DFT results

formula & space group & functional & r2SCAN orbital moment on the atom with the largest magnetic moment [μ_B] \\
\hline
η-Mn3N2 & I4/mmm & r2SCAN with spin-orbit coupling in second variation & -0.004 \\
Fe3Ni12Zn & P4/mmm & r2SCAN with spin-orbit coupling in second variation & 0.044 \\
Ni$_4$Ir intermetallic & I4/mmm, no. 139 & r2SCAN with spin-orbit coupling in second variation & 0.053 \\
CaFe$_4$B$_4$ (calcium iron boride) & P4$_2$/n, no. 86 & r2SCAN with spin-orbit coupling in second variation & 0.028 \\
Mn2GeI6 & P-31m & r2SCAN with spin-orbit coupling in second variation & 0.018 \\
LaMnSbO6 & P312 & r2SCAN with spin-orbit coupling in second variation & -0.018 \\
Fe13Co3 & P4/mmm & r2SCAN with spin-orbit coupling in second variation & 0.041 \\